r2SCAN run on K₆HCl₃ in R3m, rhombohedral finished: lowest plasma energy ħω_p over all polarisations = 0.00 eV, solar absorptance αs (flat surface) = 59 %, −ε1/ε2 at 633 nm = 2.33, reflectivity R(λ = 633 nm) = 35 %, ΔR between polarizations at 633 nm = 95 points
r2SCAN run on YRuPO in P4/nmm, tetragonal, wavelength: 633, thickness: 10 finished: lowest plasma energy ħω_p over all polarisations = 0.61 eV, reflectivity R(λ = 633 nm) = 40 %, −ε1/ε2 at 633 nm = 0.00, CIELAB L* = 70, a* = -1, b* component in CIE L*a*b* color space = 0.00
PBE run on BaAcIn6 in Fm-3m, wavelength: 633, thickness: 10 finished: lowest plasma energy ħω_p over all polarisations = 5.07 eV, reflectivity R(λ = 633 nm) = 77 %, −ε1/ε2 at 633 nm = 1.30, CIELAB L* = 89, a* = 3, b* component in CIE L*a*b* color space = 3
r2SCAN+rVV10 run on Zn₃F₇ in Cmmm, orthorhombic finished: lowest plasma energy ħω_p over all polarisations = 0.43 eV, solar absorptance αs (flat surface) = 67 %, −ε1/ε2 at 633 nm = 0.00, reflectivity R(λ = 633 nm) = 24 %